Ag1 Ga1 Pd1 Pt1 (space group P4mm, no. 99)
functional: HSE06 hybrid DFT
DOS within ~0.4 eV of EF: 0.205 states/eV per atom

Ca6HfSe8 (space group Fm-3m)
functional: evGW0@r2SCAN
calculated electronic band gap: 3.51 eV

zinc blende AlP, vanadium at the Al position, sublattice concentration 1/27
functional: WC
remark: doubtful: it includes the strain energy of another functional's geometry
ΔE_sub: 1.68 eV

Hf1 Se4 Sn1, two-dimensional (2D) nanosheet
functional: vdW-DF3-opt2
calculated electronic band gap: 0.00 eV